DFT results

Ga2Al4P3Sb3 (#115), -3.6% biaxial strain in the (001) plane, other dimensions held by DFT (PBEsol) (remark: doubtful: the gap is so narrow that the bands may be inverted) -> reciprocal of the direction-averaged inverse hole effective mass 0.207 mₑ